First-principles data

- orthorhombic cerium iron cobalt phosphide (Ce2Fe3CoP4) (space group C222): DFT (PBEsol) (remark: doubtful) average DOS within approximately ±0.4 eV of the Fermi level 1.744 states/eV per atom
- rhombohedral magnesium lutetium hafnium oxide (MgLu2HfO6) (space group R-3): TASK (remark: doubtful) reciprocal of the direction-averaged inverse hole effective mass 3.535 m_0